First-principles data

Crystal; Space group; Theory; Result
lead platinum selenide PbPtSe; Pca21, no. 29; r2SCAN+rVV10; "density 12.20 g/cm³; energy above competing phases 11 meV/atom; cohesive energy 4.42 eV/atom; states at Fermi level 0.10 per eV per atom"
Na2BaO; I4/mmm; r2SCAN; "density 2.86 g/cm³; energy above competing phases 46 meV/atom; cohesive energy 3.09 eV/atom; states at Fermi level 0.22 per eV per atom"
rubidium sodium indium telluride Rb2NaIn3Te6; Ibam, no. 72; r2SCAN+rVV10; "density 5.29 g/cm³; energy above competing phases 4 meV/atom; cohesive energy 2.98 eV/atom"
magnesium rhenium telluride Mg2Re2Te5; R-3, no. 148; r2SCAN; "density 5.45 g/cm³; energy above competing phases 206 meV/atom; cohesive energy 3.68 eV/atom"